Computed values

the reaction Ir(C2H4)2(acac)* → Ir(CH3C(O)CHC(CH2)O)(C2H4)2* + H* on Ir(100) (acac: acetylacetonate) was studied in harmonic transition-state theory on RPBE//rev-vdW-DF2 (remark: it probably has a faster way to split), where its log10 of the forward rate constant in s⁻¹ (200 °C) equals 6.3, its log10 of the forward rate constant in s⁻¹ (300 °C) equals 7.4, its log10 of the forward rate constant in s⁻¹ (400 °C) equals 8.3 and its log10 of the reaction probability per collision from the gas (300 °C) equals -6.5. H-passivated 4H-SiC(000$\bar{1}$), one H on each outermost C, after 2.0 O per nm² have been taken up (0.98 nm^2 surface supercell) was studied in r2SCAN+rVV10 (remark: a rebuilt layer, which a real surface needn't reach; on the hexagonally stacked one of this polytype's two terraces; this method missed its lab check on level shifts), where its highest occupied level of the slab's upper half (relative to vacuum) equals -4.65 eV and its lowest unoccupied level of the slab's upper half (relative to vacuum) equals -1.72 eV. Within DFT (r2SCAN), an Al–N defect pair (AlHf–NO) in orthorhombic HfO$_{2}$ [#29] (defect charge +1, O site with CN = 3, C1 point symmetry) is found to have a bond length N-O (at the defect) of 1.427 Å, a mean distance from Al to 2 O neighbours (for the defect's Al) of 1.832 Å and a net spin moment of 1 μB. Within LAK ΔSCF on r2SCAN geometries, an O atom (of a hydroxyl; neighbours Zn at 1.97 Å (which has 5 O), Zn at 2.16 Å (4 O), In at 2.22 Å (6 O); H at 0.984 Å; 0.98 Å from the defect) at interstitial H (charge +1; as a hydroxyl; nearest metals Zn at 2.4 Å, In at 2.5 Å, Zn at 2.5 Å, Ga at 2.6 Å and Zn at 2.7 Å) in amorphous mixed oxide of indium, gallium and zinc in the atomic proportions 3:2:1 (remark: a learned potential made the glass; without the cell's charged background, about 0.2 eV higher per unit of positive charge) is found to have a core-level O 1s binding-energy shift (relative to its element's mean in the defect-free film) of 1.82 eV. Within RPBE on rescaled rev-vdW-DF2 geometries, outward diffusion of B at the Si/Ti-terminated TiSi(210) surface (axes b < c < a, 1.0 B atoms/nm², from its most stable site up to 2.15 Å deep to that on the surface) (remark: not checked against measurements; run without spin, though it may be magnetic; a host atom moved far off its site; the saddle leads to a state with a displaced host atom) is found to have an overall barrier (without zero-point energy) of 1.98 eV. The reaction TiCl4 → TiCl3* + Cl* (dissociative adsorption) on bare ZrO$_{2}$($\bar{1}$11) (monoclinic) (slab area 1.33 nm² per cell) was studied in HSE06-D3(BJ)//r2SCAN+rVV10 (remark: not checked against measurements), where its adsorption energy before reaction (negative if bound) equals -3.39 eV, its reaction energy (from the separated reactants to the product) equals -3.39 eV and its reaction energy (from the separated reactants to the product, at the best site found) equals -3.43 eV. Within rev-vdW-DF2, the band of the in-plane vibration of H bonded to three Mo (mixed with the up-and-down vibration of H bonded to three Mo; the 3rd highest in wavenumber of 3 such; one mode per cell) at the reacting site after the step SiH2* → SiH* + H* (earlier: SiH4 dissociates at its bond to H, then the fragment gives H to the face) on Mo(110) with no preadsorbed species (supercell cross-section 1.1 nm²) (remark: not checked against measurements; the product may have lower forms) is found to have an infrared intensity (per cell, field normal to the surface) of 0.4 km/mol. A gain peak (mostly the bend of OH bonded to Si) in the infrared difference spectrum (after less before, reacting groups only, field normal to the surface, 20 cm-1 line width) of the step O-H* + HfCp(NMe2)3 → O-Hf(NMe2)3* + CpH on hydroxylated α-cristobalite SiO$_{2}$(101) (single silanols, 4.9 OH/nm²) (supercell cross-section 1.6 nm²) was studied in r2SCAN+rVV10 (remark: not checked against measurements; the product may have lower forms), where its infrared intensity gained (per cell, as that of one line of the same height) equals 25 km/mol.